Computed values

Calculations on the removal of one surface atom as CuBr2(g) on initially unpassivated copper (111) surface with bromine adsorbed to an areal density of 6.1 atoms/nm² (0.66 nm^2 surface supercell) with rev-vdW-DF2//r²SCAN+rVV10 (remark: not checked against measurements; an upper bound) yield a removal energy of the most easily removed site found, with surface species providing any ligands of 4.55 eV.
Calculations on the removal of one surface atom as SiCl4(g) on initially clean Si(100)-p(2×2) with buckled dimers after adsorption of 6.8 Cl atoms per nm² (1.18 nm^2 surface supercell) with HSE06//r²SCAN+rVV10 (remark: not checked against measurements; an upper bound) yield a removal energy of the most easily removed site found, with surface species providing any ligands of 5.40 eV.
Calculations on the removal of one surface atom as MoOF4(g) on O-precovered Mo(110) (θ_O = 0.5 ML, 2×1, threefold hollows) after F adsorption to a coverage of 7.2 nm⁻² (1.12 nm^2 surface supercell) with r²SCAN+rVV10 (remark: not checked against measurements; a rebuilt layer, which a real surface needn't reach; an upper bound) yield a removal energy of the most easily removed site found, with surface species providing any ligands of 6.22 eV.
With r²SCAN+rVV10, we obtain for the removal of one surface atom as H2S(g) on MoS₂ monolayer with an H adatom density of 11.5 nm⁻² (1.40 nm^2 surface supercell) (remark: not checked against measurements; a rebuilt layer, which a real surface needn't reach; an upper bound) a removal energy of the most easily removed site found, with surface species providing any ligands of -0.91 eV.
With r²SCAN+rVV10, we obtain for the removal of one surface atom as TiF(g) on initially clean (100) surface of TiN after 5.6 N per nm² have each been replaced by 3 F (0.71 nm^2 surface supercell) (remark: not checked against measurements; a rebuilt layer, which a real surface needn't reach; an upper bound) a removal energy of the most easily removed site found, with surface species providing any ligands of 5.51 eV.
Calculations on the removal of one surface atom as AlCl3(g) on hydroxyl-terminated alpha-Al₂O₃ (0001) (15.3 bridging OH per nm²) at a HCl coverage of 4.4 per nm² (1.37 nm^2 surface supercell) with r²SCAN+rVV10 (remark: not checked against measurements; an upper bound) yield a removal energy of the most easily removed site found, with surface species providing any ligands of 3.68 eV.
With rev-vdW-DF2//r²SCAN+rVV10, we obtain for the removal of one surface atom as AlF3(g) on AlN(10-10), with one NH2 on each top Al and one H on each top N, after adsorbing 4.3 HF per nm² (0.93 nm^2 surface supercell) (remark: not checked against measurements; an upper bound) a removal energy of the most easily removed site found, with surface species providing any ligands of 7.82 eV.
With rev-vdW-DF2//r²SCAN+rVV10, we obtain for the removal of one surface atom as H2O(g) on restructured amorphous SiO₂ surface bearing free OH groups following uptake of 0.7 HCl per nm² (1.45 nm^2 surface supercell) (remark: not checked against measurements; a rebuilt layer, which a real surface needn't reach; an upper bound; one patch of a glass that a learned potential made) a removal energy of the most easily removed site found, with surface species providing any ligands of 4.33 eV.
Calculations on the removal of one surface atom as SiO(g) on O-modified H:Si₀.₅Ge₀.₅(100)-(2×1) (13.1 O adsorbed per nm², initially one H per dimer atom) (1.23 nm^2 surface supercell) with rev-vdW-DF2//r²SCAN+rVV10 (remark: not checked against measurements; a rebuilt layer, which a real surface needn't reach; an upper bound; one random arrangement of the alloy) yield a removal energy of the most easily removed site found, with surface species providing any ligands of 4.86 eV.
Calculations on the removal of one surface atom as HfF4(g) on amorphous HfO₂ surface with a starting OH density of 6.7 nm⁻², of which 3.3 nm⁻² has been replaced by fluorine (1.20 nm^2 surface supercell) with r²SCAN+rVV10 (remark: not checked against measurements; a rebuilt layer, which a real surface needn't reach; an upper bound; one patch of a glass that a learned potential made) yield a removal energy of the most easily removed site found, with surface species providing any ligands of 5.34 eV.
With r²SCAN+rVV10, we obtain for the removal of one surface atom as InH3(g) on initially unpassivated InP(110) with hydrogen adsorbed to an areal density of 16.3 atoms/nm² (1.47 nm^2 surface supercell) (remark: not checked against measurements; a rebuilt layer, which a real surface needn't reach; an upper bound) a removal energy of the most easily removed site found, with surface species providing any ligands of 3.25 eV.
Calculations on the removal of one surface atom as W(g) on initially unpassivated tungsten (110) surface with fluorine adsorbed to an areal density of 4.7 atoms/nm² (0.85 nm^2 surface supercell) with rev-vdW-DF2//r²SCAN+rVV10 (remark: not checked against measurements; an upper bound) yield a removal energy of the most easily removed site found, with surface species providing any ligands of 8.99 eV.
With rev-vdW-DF2//r²SCAN+rVV10, we obtain for the removal of one surface atom as ZnCl2(g) on initially bare wurtzite ZnO(101̄0) after replacing 0.7 O per nm² by 2 Cl apiece (1.34 nm^2 surface supercell) (remark: not checked against measurements; an upper bound) a removal energy of the most easily removed site found, with surface species providing any ligands of 3.16 eV.
With RPBE//r²SCAN+rVV10, we obtain for the removal of one surface atom as AlI3(g) on initially bare Al(110), after adsorbing 6.7 I per nm² (0.90 nm² cell) (remark: not checked against measurements; an upper bound) a removal energy of the most easily removed site found, with surface species providing any ligands of -0.17 eV.
With RPBE//r²SCAN+rVV10, we obtain for the removal of one surface atom as H2O(g) on fluorinated (110) face of rutile-phase SnO₂ with, per square nanometer, 4.7 terminal and 4.7 bridging fluorine atoms and an additional 1.6 adsorbed HF (1.29 nm^2 surface supercell) (remark: not checked against measurements; an upper bound; sensitive to the slab's thickness) a removal energy of the most easily removed site found, with surface species providing any ligands of 3.79 eV.
Calculations on the removal of one surface atom as H2O(g) on In₂O₃(111) (bixbyite, initially clean) + 10.1 H(ads) per nm² (1.78 nm^2 surface supercell) with RPBE//r²SCAN+rVV10 (remark: not checked against measurements; a rebuilt layer, which a real surface needn't reach; an upper bound; electrons probably enter the slab's conduction band, so it's sensitive to the cell and method) yield a removal energy of the most easily removed site found, with surface species providing any ligands of 0.23 eV.